DFT (LDA) predicts that a (001) superlattice of anatase TiO2 and SnO2 (1 and 1 cation planes in turn, stress-free, space group I-4m2, the ideal anatase cell's axes a ≤ b) (remark: not checked against measurements) has a lattice parameter a of 3.811 angstrom, a unit cell parameter b of 3.811 angstrom, a cell length c of 10.208 angstrom and a volume per formula unit of 37.06 Å³.
scalar-relativistic r2SCAN gives an isolated pair of neutral Ga and As atoms (lowest electronic state found, head-on collision, by centre-of-mass energy) (remark: not checked against measurements) a r<sub>min</sub>(E = 1000 eV) of 0.581 angstrom and a r<sub>min</sub>(E = 3000 eV) of 0.4047 angstrom.